amorphous SiO2/predominantly crystalline HfO2 with an oxide layer of 50% polonium and 50% tantalum / r²SCAN (remark: a learned potential made the glass) / thickness added by the inserted layer 3.222 Å / energy per cation with respect to the bulk crystalline oxide 0.084 eV
amorphous-SiO2/mostly crystalline HfO2 interface with an oxide layer of P and V in a 50:50 ratio at a dose of 10.9×10¹⁴ cations per cm² / r²SCAN (remark: a learned potential made the glass; this method failed its lab check) / thickness added by the inserted layer 5.619 Å / energy per cation with respect to the bulk crystalline oxide -0.358 eV
amorphous SiO2/predominantly crystalline HfO2 with an oxide layer of 75% germanium and 25% polonium / r²SCAN (remark: a learned potential made the glass) / thickness added by the inserted layer 2.838 Å / energy per cation with respect to the bulk crystalline oxide 0.278 eV